Simulation summary

crystal	symmetry	case	method	remark	result	lab value
ThTiO4	I41/amd	-	r²SCAN+rVV10	-	bulk modulus B 169 GPa	-
orthorhombic VBaKS4	Pnma	-	G0W0 from r²SCAN (with r²SCAN's spin-orbit coupling added)	-	computed G0W0+SOC direct band gap 2.60 eV; computed G₀W₀+SOC gap difference Eg(direct) − Eg(fundamental) 0.00 eV	-
Ag2CdGeTeS3	Cm	(001) surface	r²SCAN+rVV10	may be polar	surface energy γ 0.91 J/m²	-
orthorhombic Pt2PdZnO6 (100)	Cmmm	-	r²SCAN	-	surface energy γ 1.80 J/m²	-
monoclinic Ta8Lu7LaO32	C2	-	r²SCANh	-	V/N 12.1 Å3/atom	-
CuIn3As2Se2	P-4m2	-	r²SCAN+rVV10	-	elongation of the equilibrium crystal shape 1; Wulff shape flatness 1.753; area fraction of the dominant facet family in the Wulff shape 41 %; average surface energy of the equilibrium crystal shape 0.56 J/m²; energy of formation of a 5 nm nanocrystal -0.312 eV/atom; equilibrium crystal shape (ECS) sphericity Ψ 0.87	-
orthorhombic RuNb5 (131)	Cmmm	-	r²SCAN	-	ΔE_ads of undissociated N2 at the r²SCAN level -2.88 eV	-
monoclinic lithium metazirconate (10-1)	C2/c	-	r²SCAN+rVV10	-	IP 5.35 eV	-
wurtzite aluminum nitride	-	-	r²SCAN+rVV10	-	density 3.28 g/cm^3; formation energy ΔEcp relative to the most competing phases -1654 meV atom⁻¹; energy of cohesion 5.95 eV/atom	density 3.26 g/cm³ (point group 6mm), cohesive energy 5.76 eV per atom (heats of formation)
tetragonal BiIn2La	P4/mmm	-	GGA-PBEsol	-	net magnetic moment μ 0.00 μB per atom	-
hexagonal Ga3Ti10Sb3	P-62m	-	r²SCAN	-	bulk modulus B 123 GPa	-
tetragonal Ti3CaBa2O9	P4/mmm	-	r²SCAN+rVV10	-	density 5.46 g/cm^3; formation energy ΔEcp relative to the most competing phases 29 meV atom⁻¹; energy of cohesion 6.59 eV/atom	-
PdPt31S32	Immm	-	HSE	-	computed bandgap energy 1.53 eV	-
monoclinic Rb2Ge2O5	C2/c	-	HSE	-	computed bandgap energy 4.74 eV	-
tetragonal Pd5Co4 (100)	I4/mmm	-	r²SCAN	-	vacuum work function 4.55 eV	-
α-LiGaO2	R-3m	-	r²SCAN	-	elongation of the equilibrium crystal shape 1; Wulff shape flatness 1.08; area fraction of the dominant facet family in the Wulff shape 88 %; average surface energy of the equilibrium crystal shape 0.911 J/m²; energy of formation of a 5 nm nanocrystal -2.107 eV/atom; equilibrium crystal shape (ECS) sphericity Ψ 0.83	-